According to PW91, a (1 0 0) slab of AgCuAl₂ (Imm2) (t_film = 4.4 Å) has a work function Φ of 4.18 eV.
According to PBE, an arsenic-for-tellurium substitution (next to 3 Bi and 3 Sb) in a sheet of GeBiSbTe₄ (dopant: As, 6.25%) (remark: doubtful) has a work function Φ of 5.12 eV.